Calculated properties

Formula	Space group	Method	Remark	Mixing enthalpy with respect to P4/mbm Sr₂ZrSnO₆ and P4/mbm Sr₂ZrPbO₆ [meV/atom]
tetragonal PbSnZr₂Sr₄O₁₂	#83	GGA-PBEsol	doubtful: it includes the strain energy of another functional's geometry	1.928